First-principles data

[r2SCAN] Mg2CdO3 (P-3m1): first moment of the normalized magnesium partial phonon density of states = 320 1/cm, first moment of the normalized cadmium partial phonon density of states = 143 1/cm, first moment of the normalized oxygen partial phonon density of states = 401 1/cm